[PET-OMat-S (machine-learned potential)] Al3 Mn1 Rh2 (space group P4/mmm): lowest zone-center optical phonon frequency (negative if imaginary) = 114.3 cm⁻¹
[HSE] Ge2 Si2 Sn1 (space group Cm), at 1.5 GPa: lowest zone-center optical phonon frequency (negative if imaginary) = 61.97 cm⁻¹
[PET-MAD-S 1.6 (machine-learned potential)] Pt2 V1 (space group I4/mmm): lowest zone-center optical phonon frequency (negative if imaginary) = 118.4 cm⁻¹
[r2SCAN+rVV10] Hf1 S1 Se1 (space group P21/m): lowest zone-center optical phonon frequency (negative if imaginary) = 59.19 cm⁻¹
[optB86b-vdW] As2 Se3 (space group P-3m1), +2.4% biaxial strain in the (0001) plane: lowest zone-center optical phonon frequency (negative if imaginary) = 47.11 cm⁻¹
[GGA-PBEsol] Ag1 Cd2 Pt1 (space group Pmmm): lowest zone-center optical phonon frequency (negative if imaginary) = 76.50 cm⁻¹, dimensionless electron–phonon coupling λ_el-ph = 0.262, electronic mean free path at T = 300 K = 18.32 nm
[MACE-MPA-0 (machine-learned potential)] B1 Fe1 (space group Cmcm), -1.2% biaxial strain in the (001) plane: lowest zone-center optical phonon frequency (negative if imaginary) = 233.0 cm⁻¹
[rVV10] F6 N1 O2 Ru1 (space group Cmmm), at 3 GPa (remark: doubtful: it relaxed to a cell whose proportions differ from the given one's by over 8%): lowest zone-center optical phonon frequency (negative if imaginary) = -36.30 cm⁻¹
[r2SCAN+D3(BJ)] NOClF4 (space group I4cm), at 3 GPa: lowest zone-center optical phonon frequency (negative if imaginary) = 70.65 cm⁻¹
[r2SCAN+D3(BJ)] Hf1 Pt1 S2 Se2 (space group P3m1): lowest zone-center optical phonon frequency (negative if imaginary) = 24.70 cm⁻¹
[PET-OMat-S (machine-learned potential)] Ag1 Al3 Co2 (space group P4/mmm): lowest zone-center optical phonon frequency (negative if imaginary) = 70.72 cm⁻¹
[GGA-PBEsol] Cu1 I2 Rb3 (space group Immm), +1.5% biaxial strain in the (001) plane: lowest zone-center optical phonon frequency (negative if imaginary) = 34.06 cm⁻¹
[HSE] Ca1 Ni1 Si2 Zn1 (space group I-4m2): lowest zone-center optical phonon frequency (negative if imaginary) = 115.3 cm⁻¹
[PBEsol0] rock-salt CaO (space group Fm-3m), +2% biaxial strain in the (110) plane, other dimensions held: lowest zone-center optical phonon frequency (negative if imaginary) = 246.9 cm⁻¹
[GGA-PBEsol] Cu1 In2 O4 (space group I4/mmm): lowest zone-center optical phonon frequency (negative if imaginary) = -216.3 cm⁻¹
[r²SCAN] Ga1 Mg3 N3 (space group P4/mmm) (remark: doubtful): lowest zone-center optical phonon frequency (negative if imaginary) = 134.3 cm⁻¹
[r2SCAN+D3(BJ)] Hf2 Se6 Ti1 (space group R-3), +3% biaxial strain in the (0001) plane: lowest zone-center optical phonon frequency (negative if imaginary) = 54.78 cm⁻¹
[HSE] YCoBN (space group P4/nmm): lowest zone-center optical phonon frequency (negative if imaginary) = 142.8 cm⁻¹
[PET-OMat-S (machine-learned potential)] Mo2Sn3Sb (space group Fmm2): lowest zone-center optical phonon frequency (negative if imaginary) = 98.48 cm⁻¹
[GGA-PBEsol] H1 Li1 Pt1 (space group P4/mmm): lowest zone-center optical phonon frequency (negative if imaginary) = 207.1 cm⁻¹
[GGA-PBEsol] C1 N4 Ti2 (space group P-3m1): lowest zone-center optical phonon frequency (negative if imaginary) = 165.0 cm⁻¹, orientationally averaged electronic relative permittivity ε_r,∞ = 10.36, directionally averaged long-wavelength refractive index = 3.219
[r²SCAN] Na2PdClBr3 (space group Amm2): lowest zone-center optical phonon frequency (negative if imaginary) = -25.32 cm⁻¹
[PET-OMat-S (machine-learned potential)] Co2 Fe1 Si1 (space group Fm-3m), +2.25% biaxial strain in the (001) plane: lowest zone-center optical phonon frequency (negative if imaginary) = 193.1 cm⁻¹
[r2SCAN+D4] BeCd4S5 (space group I-4), at 2 GPa: lowest zone-center optical phonon frequency (negative if imaginary) = 60.56 cm⁻¹, orientationally averaged electronic relative permittivity ε_r,∞ = 5.460, directionally averaged long-wavelength refractive index = 2.337, birefringence (n_e − n_o) = 0.011